Computed values

| Compound | Case | Theory | Remark | Result |
|---|---|---|---|---|
| zincblende InP | (P_In + Mg_In) complex, charge -1 | r²SCAN | such values missed their lab check, which had only other elements; one k-point can split like atoms by about 0.3 eV | initial-state In 3d core-level shift ΔEB with respect to the perfect crystal for the atom at 3.6 Å from the defect centre -0.07 eV; initial-state P 2p core-level shift ΔEB with respect to the perfect crystal for the atom at 3.7 Å from the defect centre -0.66 eV; initial-state ΔEB(In 3d), defective minus perfect crystal, for a single atom 4.1 Å from the defect centre (lower signed value of 2 site types there) -0.53 eV; initial-state ΔEB(In 3d) w.r.t. perfect crystal (one atom at r = 4.1 Å from defect center, higher-valued of 2 site types at this r) -0.19 eV; initial-state ΔEB(P 2p), defective minus perfect crystal, for a single atom 4.1 Å from the defect centre (lower signed value of 2 site types there) -0.76 eV; initial-state ΔEB(P 2p) w.r.t. perfect crystal (one atom at r = 4.1 Å from defect center, higher-valued of 2 site types at this r) -0.25 eV |
| bixbyite In2O3 | (Va_In + Ti_In) complex, charge -2, on the In site with 6 O at 2.18 Å and the In site with 6 O at 2.13 to 2.23 Å | r²SCAN | such values missed their lab check, which had only other elements | initial-state In 3d core-level shift ΔEB with respect to the perfect crystal for the atom at 2.8 Å from the defect centre -0.75 eV; initial-state In 3d core-level shift ΔEB with respect to the perfect crystal for the atom at 2.9 Å from the defect centre -0.68 eV; In 3d binding-energy shift from the defect-free crystal in the initial-state approximation (average of 2 atoms 4.4 Å from the defect center) -0.99 eV; initial-state In 3d core-level shift ΔEB with respect to the perfect crystal for the atom at 5.0 Å from the defect centre -1.01 eV |